Computed values

With r2SCAN molecular dynamics, we obtain for the recoil ejection of H2O from the surface of a-SiO₂ with free OH (reconstructed) + 2.8 HCl nm⁻² (0 K, 1.45 nm² cell, kick of H₂O as one unit along the outward surface normal, not covalently bound, O 0.83 Å beneath the topmost atom) (remark: not checked against measurements; may be off, as the trajectory didn't conserve energy well; a learned potential made the glass) an estimated outward translational kinetic energy of emitted H₂O far from the surface, given a recoil of 1.018 eV of 0.02 eV.